Calculated properties

Task: estimate the r2SCAN+rVV10 result for a surface O atom (bonded to 2 Sn, and to Zn of the adsorbate; 0.7 Å below the adsorbate-free surface's top heavy atom; one of 2 alike) beside the adsorbed product of the step O-H* + O-ZnEt* → (O)2Zn* + C2H6 (earlier: ZnEt2 binds at O-H and loses Et as C2H6) on hydroxylated rutile SnO₂(110) (OH_t 4.7 nm⁻², OH_br 4.7 nm⁻²) (coverage 0.78 × 10¹⁴ cm⁻²) (remark: the product may have lower forms).
Answer: shortest bond length O-Sn 2.04 Å, longest bond length O-Sn 2.06 Å and bond length O-Zn (to the adsorbate) 2.15 Å